Simulation summary

Compound; Case; Theory; Remark; Energy of the heaped or upright form less the flat-lying form [eV]
supported Ir_3 cluster on bare TiN(100); unreacted adsorbed state; DFT-PBEsol; the same calculation in r2SCAN+rVV10 missed its lab check; -0.08
iridium cluster containing 4 atoms on alpha-cristobalite SiO2(101), single silanol density 4.9 per nm²; unreacted adsorbed state; r2SCAN+rVV10; "this method missed its lab check; may include a change of the surface itself; rests on an intact structure that is metastable against reacting with the surface; the flat form isn't level"; -0.23